At the rev-vdW-DF2 level, the reaction Mo(C6H6)* + O* → Mo(cyclo[CCHCHCHCHCH])* + OH* on Mo(111) (remark: this method puts whole depositions too far uphill) shows a ΔE of reaction with adsorbates at infinite separation of 0.46 eV. At the r2SCAN+rVV10//rev-vdW-DF2 level, Si(CH3)2(OH)(ads) → Si(CH3)2(ads) + OH(ads) on Ru(0001) (remark: not checked against measurements) shows a ΔE of reaction with adsorbates at infinite separation of 0.34 eV.